rev-vdW-DF2 run on Si(110) surface with all other sites capped by H, band of the Si-H stretch of SiH bonded to three Si (one mode per cell) at the reacting site after the step SiH4(g) → SiH3* + H* (at two bonded surface atoms (bare Si and bare Si)), simulation cell of 1.3 nm² (remark: the product may have lower forms) finished: harmonic normal-mode frequency = 2064 1/cm